Simulation summary

We ran r2SCAN meta-GGA on BaCu$_2$GaSe$_4$ (I-42m) and found that its mean atomic volume is 24 Å³/atom.
When Tutton salt Rb$_2$Co(SeO$_4$)$_2$·6H$_2$O is calculated with r2SCAN+U, the E$_{hull}$ is 0.0 meV per atom and the ρ is 2.87 g/cm³.